Calculated properties

DFT (r2SCAN) run on zinc-blende InP [F-43m], P-S pair (PIn–SP), charge state +1, C_3v symmetry (remark: further local modes may be missing) finished: ⟨d(P–P)⟩ over 3 P neighbors of the defect P (64-site cell, single k-point) = 2.270 angstrom, mean S–In distance over 3 neighbors of the defect S atom in a 64-site cell with one k-point = 2.519 angstrom, total spin magnetic moment = 0 μB